First-principles data

Crystal  Symmetry  System  Theory  Remark  Result
bixbyite In2O3  -  Hf_In-Mg_In associate, ground-state structure at each charge state q  HSE  the supercell may bias an open shell's anisotropy; not checked against measurements  (+1/0) charge transition level above the VBM at -1.5% hydrostatic volume change 0.379 eV; (+1/0) charge transition level above the VBM at +1.5% hydrostatic volume change 0.421 eV; ε(+1/0) − E_VBM at -2% (001) biaxial strain, lowest-energy orientation 0.438 eV; ε(+1/0) − E_VBM at +2% (001) biaxial strain, lowest-energy orientation 0.447 eV; defect level E(+1/0) − E_v in the most stable orientation, uniaxially stressed along [110] to -1% strain 0.409 eV; defect level E(+1/0) − E_v in the most stable orientation, uniaxially stressed along [110] to +1% strain 0.412 eV
C  Fd-3m  Sn on C's site next to interstitial C, in its lowest form at each charge  HSE  depends on the cell's size; the spin is unsure  (0/-1) charge transition level above the VBM at -1.5% hydrostatic volume change 3.108 eV; (0/-1) charge transition level above the VBM at +1.5% hydrostatic volume change 3.081 eV; ε(0/-1) − E_VBM at -2% (001) biaxial strain, lowest-energy orientation 2.894 eV; ε(0/-1) − E_VBM at +2% (001) biaxial strain, lowest-energy orientation 2.793 eV; defect level E(0/-1) − E_v in the most stable orientation, uniaxially stressed along [110] to -1% strain 3.008 eV; defect level E(0/-1) − E_v in the most stable orientation, uniaxially stressed along [110] to +1% strain 3.014 eV
CuAu-I ordered In0.5Ga0.5As  P-4m2  Ir_Ga, ordered alloy, ground-state structure in each charge state  HSE  not checked against measurements  (+2/+1) charge transition level above the VBM at -1.5% hydrostatic volume change 0.098 eV; (+2/+1) charge transition level above the VBM at +1.5% hydrostatic volume change 0.137 eV; defect level E(+2/+1) − E_v, (001) biaxial strain of -2% 0.098 eV; defect level E(+2/+1) − E_v, (001) biaxial strain of +2% 0.112 eV; ε(+2/+1) − E_VBM for the lowest-energy orientation under uniaxial stress along tetragonal [100] at -1% strain 0.042 eV; ε(+2/+1) − E_VBM for the lowest-energy orientation under uniaxial stress along tetragonal [100] at +1% strain 0.059 eV
wurtzite GaN  P63mc  As on N's site next to Zn on Ga's site, in its lowest form at each charge  HSE  the spin is unsure; not checked against measurements  (+1/0) charge transition level above the VBM at -1.5% hydrostatic volume change 0.483 eV; (+1/0) charge transition level above the VBM at +1.5% hydrostatic volume change 0.459 eV; defect level E(+1/0) − E_v, (001) biaxial strain of -2% 0.524 eV; defect level E(+1/0) − E_v in the most stable orientation, uniaxially stressed along [100] to -1% strain 0.466 eV; defect level E(+1/0) − E_v in the most stable orientation, uniaxially stressed along [100] to +1% strain 0.463 eV
sapphire (Al2O3)  -  La_Al-La_Al associate, ground-state structure at each charge state q  HSE  the supercell may bias an open shell's anisotropy; not checked against measurements  (0/-1) charge transition level above the VBM at -1.5% hydrostatic volume change 8.150 eV; defect level E(0/-1) − E_v, (001) biaxial strain of -2% 8.027 eV; defect level E(0/-1) − E_v in the most stable orientation, uniaxially stressed along [100] to -1% strain 8.034 eV; defect level E(0/-1) − E_v in the most stable orientation, uniaxially stressed along [100] to +1% strain 8.002 eV
AlN  -  Be_Al-Vac_N associate, ground-state structure at each charge state q  HSE  not checked against measurements  (+1/0) charge transition level above the VBM at -1.5% hydrostatic volume change 1.605 eV; (+1/0) charge transition level above the VBM at +1.5% hydrostatic volume change 1.758 eV; defect level E(+1/0) − E_v, (001) biaxial strain of -2% 1.710 eV; defect level E(+1/0) − E_v, (001) biaxial strain of +2% 1.659 eV; defect level E(+1/0) − E_v in the most stable orientation, uniaxially stressed along [100] to -1% strain 1.683 eV; defect level E(+1/0) − E_v in the most stable orientation, uniaxially stressed along [100] to +1% strain 1.671 eV
Ge  -  Cd_Ge, ground-state structure at each charge state q  HSE  -  (-1/-2) charge transition level above the VBM at -1.5% hydrostatic volume change 0.267 eV; (-1/-2) charge transition level above the VBM at +1.5% hydrostatic volume change 0.248 eV; ε(-1/-2) − E_VBM at -2% (001) biaxial strain, lowest-energy orientation 0.239 eV; ε(-1/-2) − E_VBM at +2% (001) biaxial strain, lowest-energy orientation 0.133 eV; defect level E(-1/-2) − E_v in the most stable orientation, uniaxially stressed along [110] to -1% strain 0.240 eV; defect level E(-1/-2) − E_v in the most stable orientation, uniaxially stressed along [110] to +1% strain 0.233 eV
hexagonal La2O3  P-3m1  Hf on La's site next to a vacancy of O, in its lowest form at each charge  HSE  the supercell may bias an open shell's anisotropy; not checked against measurements  (+3/+2) charge transition level above the VBM at -1.5% hydrostatic volume change 3.969 eV; (+3/+2) charge transition level above the VBM at +1.5% hydrostatic volume change 4.078 eV; defect level E(+3/+2) − E_v, (001) biaxial strain of -2% 3.843 eV; defect level E(+3/+2) − E_v in the most stable orientation, uniaxially stressed along [100] to -1% strain 3.981 eV; defect level E(+3/+2) − E_v in the most stable orientation, uniaxially stressed along [100] to +1% strain 4.022 eV
4H-SiC  P63mc  S on C's site next to a vacancy of Si, in its lowest form at each charge  HSE  the spin is unsure; its two charges lie on unlike sites or axes; not checked against measurements  (0/-1) charge transition level above the VBM at -1.5% hydrostatic volume change 1.861 eV; (0/-1) charge transition level above the VBM at +1.5% hydrostatic volume change 1.847 eV; defect level E(0/-1) − E_v, (001) biaxial strain of -2% 1.699 eV; defect level E(0/-1) − E_v, (001) biaxial strain of +2% 1.865 eV; defect level E(0/-1) − E_v in the most stable orientation, uniaxially stressed along [100] to -1% strain 1.749 eV; defect level E(0/-1) − E_v in the most stable orientation, uniaxially stressed along [100] to +1% strain 1.820 eV
HfO2  Pca21  Ta on Hf's site next to Y on Hf's site, in its lowest form at each charge  HSE  the supercell may bias an open shell's anisotropy; not checked against measurements  (0/-1) charge transition level above the VBM at -1.5% hydrostatic volume change 4.865 eV; (0/-1) charge transition level above the VBM at +1.5% hydrostatic volume change 4.775 eV; defect level E(0/-1) − E_v, (001) biaxial strain of -2% 4.855 eV; defect level E(0/-1) − E_v, (001) biaxial strain of +2% 4.800 eV; (0/-1) charge transition level above the VBM at -1% strain under uniaxial stress along [100] 4.785 eV; (0/-1) charge transition level above the VBM at +1% strain under uniaxial stress along [100] 4.845 eV
rhombohedral AlLaO3  R-3c  N_O-Vac_Al associate, ground-state structure at each charge state q  HSE  rough, as the host's stress is far from linear; the pair may not be bound; the supercell may bias an open shell's anisotropy; not checked against measurements  (+1/-3) charge transition level above the VBM at -1.5% hydrostatic volume change 2.609 eV; (+1/-3) charge transition level above the VBM at +1.5% hydrostatic volume change 2.558 eV; defect level E(+1/-3) − E_v, (001) biaxial strain of +2% 2.452 eV; defect level E(+1/-3) − E_v in the most stable orientation, uniaxially stressed along [100] to -1% strain 2.505 eV; defect level E(+1/-3) − E_v in the most stable orientation, uniaxially stressed along [100] to +1% strain 2.555 eV
alpha-quartz GeO2  P3_121  N_O-Y_Ge associate, ground-state structure at each charge state q  HSE  the pair may not be bound; the supercell may bias an open shell's anisotropy; its two charges lie on unlike sites or axes; not checked against measurements  (0/-1) charge transition level above the VBM at -1.5% hydrostatic volume change 3.545 eV; (0/-1) charge transition level above the VBM at +1.5% hydrostatic volume change 3.520 eV; defect level E(0/-1) − E_v, (001) biaxial strain of +2% 3.510 eV; defect level E(0/-1) − E_v in the most stable orientation, uniaxially stressed along [100] to -1% strain 3.554 eV; defect level E(0/-1) − E_v in the most stable orientation, uniaxially stressed along [100] to +1% strain 3.536 eV
zinc-blende Si0.5Ge0.5  -  Ni_Si, ordered alloy, ground-state structure in each charge state  HSE  the same atoms are lower as another defect; the spin is unsure; not checked against measurements  (+1/0) charge transition level above the VBM at -1.5% hydrostatic volume change 0.057 eV; (+1/0) charge transition level above the VBM at +1.5% hydrostatic volume change 0.050 eV; ε(+1/0) − E_VBM at -2% (001) biaxial strain, lowest-energy orientation 0.049 eV; defect level E(+1/0) − E_v in the most stable orientation, uniaxially stressed along [110] to +1% strain 0.029 eV
cubic Y2O3  Ia-3  Al_Y-Zr_Y associate, ground-state structure at each charge state q  HSE  the supercell may bias an open shell's anisotropy; its two charges lie on unlike sites or axes; not checked against measurements  (+2/+1) charge transition level above the VBM at -1.5% hydrostatic volume change 0.719 eV; (+2/+1) charge transition level above the VBM at +1.5% hydrostatic volume change 0.653 eV; ε(+2/+1) − E_VBM at -2% (001) biaxial strain, lowest-energy orientation 0.751 eV; ε(+2/+1) − E_VBM at +2% (001) biaxial strain, lowest-energy orientation 0.610 eV; defect level E(+2/+1) − E_v in the most stable orientation, uniaxially stressed along [110] to -1% strain 0.652 eV; defect level E(+2/+1) − E_v in the most stable orientation, uniaxially stressed along [110] to +1% strain 0.616 eV
beta-Ga2O3  -  Hf_Ga-H_i associate, ground-state structure at each charge state q  HSE  the pair may not be bound; not checked against measurements  (+2/0) charge transition level above the VBM at -1.5% hydrostatic volume change 3.857 eV; (+2/0) charge transition level above the VBM at +1.5% hydrostatic volume change 3.846 eV; defect level E(+2/0) − E_v, (001) biaxial strain of -2% 3.916 eV; defect level E(+2/0) − E_v, (001) biaxial strain of +2% 3.696 eV; (+2/0) charge transition level above the VBM at -1% strain under uniaxial stress along [100] 3.868 eV; (+2/0) charge transition level above the VBM at +1% strain under uniaxial stress along [100] 3.834 eV
MgO  Fm-3m  Ga on Mg's site next to a vacancy of O, in its lowest form at each charge  HSE  the supercell may bias an open shell's anisotropy; not checked against measurements  (0/-1) charge transition level above the VBM at -1.5% hydrostatic volume change 5.976 eV; (0/-1) charge transition level above the VBM at +1.5% hydrostatic volume change 5.744 eV; ε(0/-1) − E_VBM at -2% (001) biaxial strain, lowest-energy orientation 6.030 eV; ε(0/-1) − E_VBM at +2% (001) biaxial strain, lowest-energy orientation 5.643 eV; defect level E(0/-1) − E_v in the most stable orientation, uniaxially stressed along [110] to -1% strain 5.878 eV; defect level E(0/-1) − E_v in the most stable orientation, uniaxially stressed along [110] to +1% strain 5.765 eV
zinc-blende BAs  -  Be_B-Vac_B associate, ground-state structure at each charge state q  HSE  the spin is unsure; it may have changed its form; not checked against measurements  (0/-1) charge transition level above the VBM at -1.5% hydrostatic volume change 0.417 eV; ε(0/-1) − E_VBM at -2% (001) biaxial strain, lowest-energy orientation 0.427 eV; ε(0/-1) − E_VBM at +2% (001) biaxial strain, lowest-energy orientation 0.261 eV
monoclinic ZrO2  P21/c  Ca on Zr's site next to Ta on Zr's site, in its lowest form at each charge  HSE  the supercell may bias an open shell's anisotropy; its two charges lie on unlike sites or axes; not checked against measurements  (-1/-2) charge transition level above the VBM at -1.5% hydrostatic volume change 5.022 eV; (-1/-2) charge transition level above the VBM at +1.5% hydrostatic volume change 4.971 eV; defect level E(-1/-2) − E_v, (001) biaxial strain of -2% 5.184 eV; defect level E(-1/-2) − E_v, (001) biaxial strain of +2% 4.849 eV; (-1/-2) charge transition level above the VBM at -1% strain under uniaxial stress along [100] 5.038 eV; (-1/-2) charge transition level above the VBM at +1% strain under uniaxial stress along [100] 4.937 eV
zinc-blende GaAs  F-43m  Pd on Ga's site, in its lowest form at each charge  HSE  the spin is unsure  (0/-1) charge transition level above the VBM at -1.5% hydrostatic volume change 0.606 eV; (0/-1) charge transition level above the VBM at +1.5% hydrostatic volume change 0.606 eV; ε(0/-1) − E_VBM at -2% (001) biaxial strain, lowest-energy orientation 0.420 eV; ε(0/-1) − E_VBM at +2% (001) biaxial strain, lowest-energy orientation 0.398 eV; defect level E(0/-1) − E_v in the most stable orientation, uniaxially stressed along [110] to -1% strain 0.524 eV; defect level E(0/-1) − E_v in the most stable orientation, uniaxially stressed along [110] to +1% strain 0.515 eV
diamond cubic Si  Fd-3m  C on Si's site next to Zn on Si's site, in its lowest form at each charge  HSE  the spin is unsure  (0/-1) charge transition level above the VBM at -1.5% hydrostatic volume change 0.339 eV; (0/-1) charge transition level above the VBM at +1.5% hydrostatic volume change 0.361 eV; ε(0/-1) − E_VBM at -2% (001) biaxial strain, lowest-energy orientation 0.153 eV; ε(0/-1) − E_VBM at +2% (001) biaxial strain, lowest-energy orientation 0.136 eV; defect level E(0/-1) − E_v in the most stable orientation, uniaxially stressed along [110] to -1% strain 0.242 eV; defect level E(0/-1) − E_v in the most stable orientation, uniaxially stressed along [110] to +1% strain 0.329 eV